{"formula": "Ga10Zn2In3P15", "sg": "P1", "case": "widely separated impurity pair", "xc": "GFN1-xTB (tight binding)", "energy change ΔE on forming the pair from isolated defects [eV]": 0.035}
{"formula": "PtHfSe2Te2", "sg": "Cm", "case": "2D slab, 1 layer thick", "xc": "HSE06+D3(BJ)", "calculated lowest direct bandgap [eV]": 1.175}
{"formula": "AlBN2", "sg": "P-4m2", "case": "(100) face, 7.0 Å thick film", "xc": "LAK", "ionization potential [eV]": 5.75}
{"formula": "tiemannite (mercuric selenide)", "case": "B replacing Hg (B_Hg), B doping level: 6.25%", "xc": "HSE06", "calculated E_LUMO − E_HOMO [eV]": 0.000}
{"formula": "Al2Ga3P3Sb2", "sg": "Imm2", "case": "(100) face, 4.0 Å thick film", "xc": "HSE06", "specific surface energy [J m⁻²]": 0.55}
{"formula": "NiPtCo3Fe5", "sg": "P4mm", "case": "(110) face, 3.8 Å thick film", "xc": "PBEsol", "electron work function [eV]": 4.91}
{"formula": "Cu2B2S3Se", "sg": "C2", "xc": "HSE06", "calculated max. energy gap near EF [eV]": 2.596, "calculated E_LUMO − E_HOMO [eV]": 2.596}
{"formula": "HfNiAs2", "sg": "P4/nmm", "xc": "PBEsol+DMFT", "largest persistent d-electron local moment in the paramagnet [μB]": 0.054, "instantaneous d-shell moment (maximum over sites) [μB]": 0.945, "quasi-particle mass in units of the bare band mass": 1.107}
{"formula": "Pb2HgF6", "sg": "Immm", "xc": "r2SCAN+rVV10", "remark": "doubtful: it includes the strain energy of another functional's geometry", "formation energy [eV/atom]": -2.28}
{"formula": "PtNbSi", "sg": "Pnma", "case": "(110) face, 9.8 Å thick film", "xc": "PBEsol", "specific surface energy [J m⁻²]": 2.49}
{"formula": "Ga5InMg6", "sg": "C2/m", "xc": "r²SCAN", "electronic DOS in a window of about ±0.4 eV centered on the Fermi energy [states/eV per atom]": 0.316}
{"formula": "InSc2N3", "sg": "P4/nmm", "case": "(100) face, 9.6 Å thick film", "xc": "MS-B86bl", "ionization potential [eV]": 3.32}
{"formula": "ZnCd5S2Se4", "sg": "Cm", "case": "neutral interstitial Zn (Zn_i), 36-atom simulation cell", "xc": "r2SCAN+D3(BJ)-ATM", "calculated max. energy gap near EF [eV]": 0.648, "calculated E_LUMO − E_HOMO [eV]": 0.000}
{"formula": "Ni2Ti4P3", "sg": "Amm2", "case": "(010) face, 10.7 Å thick film", "xc": "r2SCAN+rVV10", "specific surface energy [J m⁻²]": 2.51}
{"formula": "chalcopyrite silver indium telluride", "case": "Ti replacing Ag (Ti_Ag), substituted fraction x = 1/8", "xc": "r²SCAN", "remark": "doubtful: the moment doesn't fit the electron count, so bands are partly filled on this k-mesh", "net spin magnetisation per cell [μB]": 2.277, "maximum spin magnetic moment on a single atom [μB]": 1.608}
{"formula": "Zn6AgPd2", "sg": "P-62m", "case": "(10-10) face, 12.8 Å thick film", "xc": "vdW-DF-C09", "electronic DOS in a window of about ±0.2 eV centered on the Fermi energy [states/eV per atom]": 0.319}
{"formula": "YMn2GeSi", "sg": "I4mm", "xc": "r²SCAN", "net magnetic moment μ [μB per atom]": 0.87}
{"formula": "cadmium diarsenide (CdAs2)", "sg": "I4_122", "case": "Au replacing Cd (Au_Cd), substituted fraction x = 1/8", "xc": "SG4", "calculated E_LUMO − E_HOMO [eV]": 0.000}
{"formula": "RhLaNP", "sg": "P4/nmm", "case": "(100) face, 3.9 Å thick film", "xc": "PBEsol", "ionization potential [eV]": 3.14}
{"formula": "Ce2Br5", "sg": "P2_1/m", "xc": "MS1", "remark": "doubtful: differences from other cells or methods may come from unequal k-meshes, smearings or other settings", "degree of spin polarisation around EF [%]": 99.65}
{"formula": "ZnHg2Se3", "sg": "P3m1", "case": "neutral vacancy on the Se sublattice (V_Se) (next to 3 Hg and 1 Zn), relative to the pure elements, supercell of 24 atoms", "xc": "LDA", "formation energy E_f [eV]": 1.94}
{"formula": "Rh2Sn", "sg": "Pnma", "case": "(110) surface, 10.0 Å film", "xc": "HSE06", "electronic DOS in a window of about ±0.2 eV centered on the Fermi energy [states/eV per atom]": 0.483}
{"formula": "Au3Sb2", "sg": "Pbam", "case": "(010) surface, 8.4 Å film", "xc": "HISS+SOC", "electronic DOS in a window of about ±0.2 eV centered on the Fermi energy [states/eV per atom]": 0.303}
{"formula": "Ti6Si3N2", "sg": "C2/m", "xc": "PBEsol", "atomic volume [Å3/atom]": 13.5}
{"formula": "In2Au4Sb", "sg": "R-3m", "case": "(11-20) face, 5.4 Å thick film", "xc": "r²SCAN", "remark": "doubtful", "electronic DOS in a window of about ±0.2 eV centered on the Fermi energy [states/eV per atom]": 0.458}
{"formula": "NiLaGe2", "sg": "Pnma", "case": "(001) face, 15.7 Å thick film", "xc": "r2SCAN+rVV10", "electronic DOS in a window of about ±0.2 eV centered on the Fermi energy [states/eV per atom]": 0.504}
{"formula": "VPd3", "sg": "Pm-3m", "case": "(111) surface, 4.4 Å film", "xc": "PBEsol", "remark": "doubtful", "electron work function [eV]": 5.17}
{"formula": "ordered YAs0.2Sb0.8", "sg": "I4/mmm", "case": "(100) face, 6.4 Å thick film", "xc": "PBEsol", "electron work function [eV]": 3.94}
{"formula": "TiAl2PbO6", "sg": "C2/c", "case": "(001) face, 5.5 Å thick film", "xc": "HSEsol+SOC", "electron affinity [eV]": 2.62}
{"formula": "stannite CdCu2SiTe4", "case": "Bi replacing Cu (Bi_Cu), substituted fraction x = 1/8", "xc": "r2SCAN+D4", "remark": "doubtful: it includes the strain energy of another functional's geometry", "substitution energy E_sub [eV]": 2.98}
{"formula": "SnTe3", "sg": "P4/nmm", "xc": "PBEsol", "calculated bandgap energy [eV]": 0.00}
{"formula": "SnZnTe2", "sg": "P63mc", "case": "sheet, 1 layer", "xc": "r2SCAN+D3(BJ)", "formation energy [eV/atom]": -0.21}